First-principles data

According to r²SCAN, the Te_Se defect (site 5 of 5) in HfPt2SSe5 in P3m1 (1/20 substitution) (remark: doubtful: it includes the strain energy of another functional's geometry) has a substitution energy of 0.97 eV.
At the LDA level, V substituting for Hg (site 5 of 7) in Hg7Se2Te5 in P1 (1 in 14) (remark: doubtful: it includes the strain energy of another functional's geometry) shows a substitution energy of 0.66 eV.
According to r2SCAN+SOC, S substituting for As (next to 4 In) in In6GaP4As3 in Cm (1 in 9) (remark: doubtful: it includes the strain energy of another functional's geometry) has a substitution energy of 0.13 eV.
According to rev-vdW-DF2, the Cu_Pd defect in CaGe2PdRu in I-4m2 (1/5 substitution) (remark: doubtful: it includes the strain energy of another functional's geometry) has a substitution energy of 1.21 eV.
According to GGA-PBEsol, Pb substituting for Al in Ga4AlAs5 in I-4 (1 in 4) (remark: doubtful) has a substitution energy of 1.77 eV.
At the r²SCAN level, the Ta_Al defect in B8 AlAs (1/18 substitution) shows a substitution energy of 0.33 eV.
At the GGA-PBEsol level, the Ga_In defect in In4Pd5Pt4 in P-1 (1/8 substitution) shows a substitution energy of -0.18 eV.
According to MACE-MPA-0 (machine-learned potential), the Be_Al defect in AlAs2Ga3P2 in P-4m2 (1/4 substitution) has a substitution energy of 0.72 eV.
According to SOGGA, Pd substituting for In in InSb in P3m1 (1 in 18) (remark: doubtful) has a substitution energy of 0.68 eV.
At the GGA-PBEsol level, Hf substituting for V (site 1 of 2) in Ta3NbV2C6 in P4mm (1 in 8) shows a substitution energy of -1.15 eV.
According to GGA-PBEsol, the Zr_Hf defect in HfPdSi in Pnma (1/16 substitution) has a substitution energy of -0.19 eV.
At the GGA-PBEsol level, the Mo_Y defect in monoclinic NbO4Y (1/4 substitution) shows a substitution energy of 7.55 eV.
According to HSE, the Cr_Fe defect in Cl4FePd in I-4 (1/4 substitution) has a substitution energy of 1.61 eV.
At the r2SCAN+rVV10 level, Au substituting for Ni in ZrNi2Si2 in I4/mmm (1 in 10) shows a substitution energy of 1.48 eV.
At the MACE-MPA-0+D3(BJ) (machine-learned potential) level, the Br_Se defect (next to 2 Bi and 1 Sb) in BiSbSe2Te in P-1 (1/12 substitution) shows a substitution energy of -0.52 eV.
According to PET-OMat-S (machine-learned potential), the Ru_Mg defect in chalcopyrite MgP2Si (1/10 substitution) has a substitution energy of 2.11 eV.
According to GGA-PBEsol, the Pd_Ti defect in β-AuTi3 (1/24 substitution) has a substitution energy of -0.38 eV.
According to HSE, the C_S defect in CuS2Se3Y6 in C2/m (1/8 substitution) (remark: doubtful: it includes the strain energy of another functional's geometry) has a substitution energy of 3.37 eV.
At the r²SCAN level, Al substituting for Rh in Rh3Bi2S2 in R-3m (1 in 12) shows a substitution energy of 0.14 eV.
According to r2SCAN+SOC, the In_Cd defect in CdO2Zn in Cmmm (1/8 substitution) has a substitution energy of -0.80 eV.
At the OFR2 level, the Sc_Ti defect (12-fold site) in AsTi2 in P31m (1/18 substitution) (remark: doubtful: it includes the strain energy of another functional's geometry) shows a substitution energy of -0.01 eV.
At the MACE-MPA-0 (machine-learned potential) level, the Nb_Ta defect in C4TaWZr2 in P2/m (1/4 substitution) shows a substitution energy of 0.36 eV.
At the r²SCAN level, the In_Hg defect (site 2 of 4) in Cd3Hg4STe6 in P1 (1/8 substitution) shows a substitution energy of -0.03 eV.
At the r²SCAN level, Al substituting for Si (6-fold site) in Ni3Si4 in R-3m (1 in 16) shows a substitution energy of -0.29 eV.